amorphous InGaZnO4, O atom (bonded to 2 In, 1 Ga and 1 Zn; 2.73 Å from the defect) at interstitial H (charge -1; as H on metal; nearest metals Zn at 1.7 Å, In at 1.8 Å, Zn at 2.8 Å, In at 2.8 Å and Ga at 2.9 Å) | DFT (r2SCAN) (remark: not checked against measurements; a learned potential made the glass; usually not the lowest form at this charge; without the cell's charged background, about 0.2 eV higher per unit of positive charge; with the core hole its sign may differ) | initial-state O 1s binding energy relative to the average for oxygen in the defect-free film 0.15 eV | initial-state O 1s core-level binding energy shift relative to the same atom in the defect-free structure -0.33 eV